Within r²SCAN, O₅Sc₂Ti (Cmcm) is found to have a volume of 12 Å³ per atom. Within r²SCAN, C₂MoTa (R-3m) is found to have a bulk modulus of 341 GPa.